Calculated properties

We ran HSE12 on ordered In0.25Al0.25Ga0.5P0.75As0.25 (Pm, No. 6) (remark: doubtful: it includes the strain energy of another functional's geometry) and found that its energy of mixing from InGa3P3As and InAl3P3As in the Pm structure is -1.164 meV/atom.